Simulation summary

Ge$_2$S$_3$Te, nanosheet
functional: WC
remark: doubtful
WF: 5.36 eV

WMo₂ReS₈, atomically thin sheet, ε = +2% along the shortest lattice translation, zero transverse strain
functional: r2SCAN
WF: 4.33 eV

TaMoS2Se2, sheet, +1% uniaxial strain along a shortest lattice vector
functional: BEEF-vdW
remark: doubtful
WF: 6.14 eV

vanadium(III) oxide chloride, nanosheet
functional: BLYP
WF: 5.16 eV

PuCl3, sheet
functional: PBEsol+SOC
remark: doubtful
WF: 5.28 eV

NbMoTe$_4$, nanosheet
functional: LDA
WF: 5.33 eV

GeSeTe, nanosheet
functional: r2SCAN+rVV10
WF: 5.34 eV

Sb$_5$P, nanosheet
functional: PBEsol
remark: doubtful
WF: 3.92 eV